Task: estimate the transition-state theory on r²SCAN+rVV10 result for the reaction O-[C3H9Si]* + HfCp(NMe2)3 → O-Hf(C5H5)(NMe2)2* + [C3H9Si]NMe2 (HfCp(NMe2)3 = (cyclopentadienyl)tris(dimethylamido)hafnium) at a full inhibitor layer of (dimethylamino)trimethylsilane (bound by SiMe3(NMe2) + H* → SiC3H9* + C2H7N; 2.8 per nm²) on amorphous SiO₂ film surface with an areal OH density of 4.1/nm² (1.45 nm² cell, gas at 10 Pa) (remark: not checked against measurements; an unconfirmed saddle; one patch of a glass that a learned potential made; the slab has a lower form; with estimated vibrations).
Answer: log10 of net reaction events per site per second at 150 °C, disregarding competing reactions -31.3, log10 of net reaction events per site per second at 250 °C, disregarding competing reactions -26.3 and log10 of net reaction events per site per second at 350 °C, disregarding competing reactions -22.9

Task: estimate the transition-state theory on optB88-vdW//r²SCAN+rVV10 result for the reaction Ru(tmm)(CO)3 → C7H5O3Ru* + H* (by C-H scission; Ru(tmm)(CO)3 = tricarbonyl(trimethylenemethane)ruthenium) at a full inhibitor layer of bis(dimethylamino)dimethylsilane (bound by SiMe2(NMe2)2 → SiC6H17N2* + ½ H2; 0.7 per nm²) on bare Co(0001) (1.47 nm² cell, gas at 10 Pa) (remark: not checked against measurements; assumes that the H is carried off; with estimated vibrations).
Answer: log10 of net reaction events per site per second at 150 °C, disregarding competing reactions 4.2, log10 of net reaction events per site per second at 250 °C, disregarding competing reactions 4.2 and log10 of net reaction events per site per second at 350 °C, disregarding competing reactions 4.1

Q: What does transition-state theory on r²SCAN+rVV10 give for the reaction N-H* + Ru(PhEt)(Et-chd) → N-Ru(Et-chd)(PhEt·H)* (Ru(PhEt)(Et-chd) = (1-ethyl-1,4-cyclohexadiene)(ethylbenzene)ruthenium) at a full inhibitor layer of acetylacetone (enol) (bound by Hacac + NH2* → C5H7O2* + NH3; 3.4 per nm²) on non-crystalline Si₃N₄ with 4.3 surface NH₂ and 4.3 surface NH per square nanometer (1.16 nm² cell, gas at 10 Pa) (remark: not checked against measurements; crowded by its periodic images; from a constrained structure, not a true saddle; its edge-sharing tetrahedra may be unusually reactive; one patch of a glass that a learned potential made; the final products' energy is unknown; the slab has a lower form; with estimated vibrations)?
A: The log10 of net reaction events per site per second at 150 °C, disregarding competing reactions is -89.4, the log10 of net reaction events per site per second at 250 °C, disregarding competing reactions is -72.8 and the log10 of net reaction events per site per second at 350 °C, disregarding competing reactions is -61.5.

Task: estimate the transition-state theory on optB88-vdW//r²SCAN+rVV10 result for the reaction [C4H9S]* + MoCl5 → Cl* + [C4H9S]MoCl4 at a full inhibitor layer of butanethiol (bound by BuSH + OH* → C4H9S* + H2O; 3.0 per nm²) on hydroxylated monoclinic ZrO2(-111), with 4.5 bridging OH per nm² (1.33 nm² cell, gas at 10 Pa) (remark: not checked against measurements; in the adsorbed product the ligand only bridges to the surface; no saddle was found; the products lie above the transition state; with estimated vibrations).
Answer: log10 of net reaction events per site per second at 250 °C, disregarding competing reactions -0.4, log10 of net reaction events per site per second at 400 °C, disregarding competing reactions 3.8 and log10 of net reaction events per site per second at 550 °C, disregarding competing reactions 4.0

Task: estimate the transition-state theory on rev-vdW-DF2//r²SCAN+rVV10 result for the reaction [C8H17S]* + Mo(CO)6 → [C8H17S]Mo(CO)5* + CO at a full inhibitor layer of 1-octanethiol (bound by OctSH + OH* → C8H17S* + H2O; 4.5 per nm²), less one molecule per cell, on amorphous Al₂O₃ film surface with an areal OH density of 7.2/nm² (1.11 nm² cell, gas at 10 Pa) (remark: not checked against measurements; an unconfirmed saddle; one patch of a glass that a learned potential made; the slab has a lower form; with estimated vibrations).
Answer: log10 of net reaction events per site per second at 150 °C, disregarding competing reactions -28.4, log10 of net reaction events per site per second at 250 °C, disregarding competing reactions -23.0 and log10 of net reaction events per site per second at 350 °C, disregarding competing reactions -19.4

Q: What does transition-state theory on optB88-vdW//r²SCAN+rVV10 give for the reaction ZnEt2 → ZnEt* + Et* (ZnEt2 = diethylzinc) at a full inhibitor layer of aniline (bound by aniline → C6H6N* + ½ H2; 2.6 per nm²), less one molecule per cell, on clean molybdenum (110) surface (1.54 nm² cell, gas at 10 Pa) (remark: not checked against measurements; from a constrained structure, not a true saddle; with estimated vibrations)?
A: The log10 of net reaction events per site per second at 150 °C, disregarding competing reactions is 4.3, the log10 of net reaction events per site per second at 250 °C, disregarding competing reactions is 3.8 and the log10 of net reaction events per site per second at 350 °C, disregarding competing reactions is 2.9.

Task: estimate the transition-state theory on ωB97M-V//r²SCAN+rVV10 result for the reaction O-H* + benzaldehyde → O-(benzaldehyde·H)* on amorphous HfO₂ film surface with an areal OH density of 6.7/nm² (1.19 nm² cell, gas at 10 Pa) (remark: r2SCAN+rVV10 missed its lab check on sticking probabilities; one patch of a glass that a learned potential made; the product can fall back, so it assumes a further step that takes 1 s; with estimated vibrations).
Answer: log10 of net reaction events per site per second at 150 °C, disregarding competing reactions -8.2, log10 of net reaction events per site per second at 250 °C, disregarding competing reactions -7.6, log10 of net reaction events per site per second at 350 °C, disregarding competing reactions -8.6 and log10 of net reaction events per site per second at 450 °C, disregarding competing reactions -9.5

Task: estimate the transition-state theory on r²SCAN+rVV10 result for the reaction MoF6 → MoF4* + F* + F* (in which further bonds part too) on bare W(110) (1.13 nm² cell, gas at 10 Pa) (remark: this method missed its lab check on sticking probabilities; a higher saddle may lie on the way; a structure isn't fully relaxed; other bonds change too; the saddle may be that of another motion; with estimated vibrations).
Answer: log10 of net reaction events per site per second at 150 °C, disregarding competing reactions 4.2, log10 of net reaction events per site per second at 250 °C, disregarding competing reactions 4.2, log10 of net reaction events per site per second at 350 °C, disregarding competing reactions 4.2 and log10 of net reaction events per site per second at 450 °C, disregarding competing reactions 4.1

Q: What does transition-state theory on optB88-vdW//r²SCAN+rVV10 give for the reaction [C5H8N]* + Ru(EtCp)2 → EtCp* + [C5H8N]Ru(EtCp)* (Ru(EtCp)2 = bis(ethylcyclopentadienyl)ruthenium) at a full inhibitor layer of pentanenitrile (bound by BuCN → C5H8N* + ½ H2; 2.5 per nm²) on clean ruthenium (0001) surface (1.57 nm² cell, gas at 10 Pa) (remark: not checked against measurements; from a constrained structure, not a true saddle; the final products' energy is unknown; with estimated vibrations)?
A: The log10 of net reaction events per site per second at 150 °C, disregarding competing reactions is -35.6, the log10 of net reaction events per site per second at 250 °C, disregarding competing reactions is -29.1 and the log10 of net reaction events per site per second at 350 °C, disregarding competing reactions is -24.7.

Task: estimate the transition-state theory on r²SCAN+rVV10 result for the reaction Ru(tmm)(CO)3 → Ru(tmm)(CO)2* + CO* (Ru(tmm)(CO)3 = tricarbonyl(trimethylenemethane)ruthenium) at a full inhibitor layer of trichloro(propyl)silane (bound by Si(nPr)Cl3 → SiC3H7Cl2* + Cl*; 1.7 per nm²), less one molecule per cell, on bare TiN(100) (1.78 nm² cell, gas at 10 Pa) (remark: not checked against measurements; a by-product's leaving isn't counted; from a constrained structure, not a true saddle; its electronic state is in doubt; the product can fall back, so it assumes a further step that takes 1 s; with estimated vibrations).
Answer: log10 of net reaction events per site per second at 150 °C, disregarding competing reactions -4.0, log10 of net reaction events per site per second at 250 °C, disregarding competing reactions -5.5 and log10 of net reaction events per site per second at 350 °C, disregarding competing reactions -6.7

Q: What does transition-state theory on rev-vdW-DF2//r²SCAN+rVV10 give for the reaction O-H* + HfCl4 → O-HfCl3* + HCl at a full inhibitor layer of acetic acid (bound by AcOH + OH* → C2H3O2* + H2O; 3.4 per nm²), less one molecule per cell, on amorphous WO₃ with 4.1 OH/nm² (model of the native oxide on W) (1.46 nm² cell, gas at 10 Pa) (remark: not checked against measurements; a structure isn't fully relaxed; one patch of a glass that a learned potential made; other bonds change too; with estimated vibrations)?
A: The log10 of net reaction events per site per second at 150 °C, disregarding competing reactions is 2.4, the log10 of net reaction events per site per second at 250 °C, disregarding competing reactions is 2.3 and the log10 of net reaction events per site per second at 350 °C, disregarding competing reactions is 2.0.

Q: What does transition-state theory on rev-vdW-DF2//r²SCAN+rVV10 give for the reaction Ge-H* + AsH3 → Ge-AsH2* + H2 on hydrogen-passivated Si₀.₅Ge₀.₅(100)-(2×1) surface with a single H on every dimer atom (1.22 nm² cell, gas at 10 Pa) (remark: this method missed its lab check on sticking probabilities; one random arrangement of the alloy; with estimated vibrations)?
A: The log10 of net reaction events per site per second at 150 °C, disregarding competing reactions is -15.6, the log10 of net reaction events per site per second at 250 °C, disregarding competing reactions is -12.3, the log10 of net reaction events per site per second at 350 °C, disregarding competing reactions is -10.0 and the log10 of net reaction events per site per second at 450 °C, disregarding competing reactions is -8.3.

Task: estimate the transition-state theory on optB88-vdW//r²SCAN+rVV10 result for the reaction O-H* + Mo(NtBu)2(NMe2)2 → O-Mo(NtBu)(NHtBu)(NMe2)2* (Mo(NtBu)2(NMe2)2 = bis(tert-butylimido)bis(dimethylamido)molybdenum) on amorphous TiO₂ film surface with an areal OH density of 4.1/nm² (1.46 nm² cell, gas at 10 Pa) (remark: r2SCAN+rVV10 missed its lab check on sticking probabilities; one patch of a glass that a learned potential made; the product can fall back, so it assumes a further step that takes 1 s).
Answer: log10 of net reaction events per site per second at 150 °C, disregarding competing reactions 4.2, log10 of net reaction events per site per second at 250 °C, disregarding competing reactions 2.3, log10 of net reaction events per site per second at 350 °C, disregarding competing reactions -1.1 and log10 of net reaction events per site per second at 450 °C, disregarding competing reactions -3.6